Simulation summary

Crystal; Theory; Surface energy [J/m²]; Clearing potential [eV]; Distance to a phase boundary [eV]
phosphorus in the (001) face of silicon at +2 percent strain with the chlorine chemical potential set to Δμ = −0.57 eV; VASP (PBE); 0.911; -0.892; 0.31